{"formula": "V2H", "sg": "C222", "case": "-0.8% (100) biaxial strain", "xc": "PET-MAD-S 1.6 (machine-learned potential)", "mean atomic volume [Å³/atom]": 9.7}
{"formula": "YInAlN3", "sg": "I4mm", "case": "at 2.5 GPa", "xc": "DFT-LDA", "mean atomic volume [Å³/atom]": 11.6}
{"formula": "MoSeTe", "sg": "P21/m", "xc": "PBE+D3(BJ)", "mean atomic volume [Å³/atom]": 22.3}
{"formula": "NiCoTe2", "sg": "P-3m1", "case": "ε_[0001] = -1%, uniaxial", "xc": "DFT (PBE)", "mean atomic volume [Å³/atom]": 18.0}